Simulation summary

trigonal HfTiAsSb in P3m1, P3m1 configuration, 38% heteroatomic pairs by r2SCAN+rVV10 -> theoretical VBM–CBM gap 0.00 eV
orthorhombic Ta3ZnN in Cmcm, at a pressure of 2 GPa by hybrid DFT (HSE06) -> theoretical VBM–CBM gap 0.00 eV
tetragonal perovskite KNbO3 by WC -> theoretical VBM–CBM gap 1.58 eV
monoclinic AsNS2F6 in C2/m by GLLB-SC -> theoretical VBM–CBM gap 4.10 eV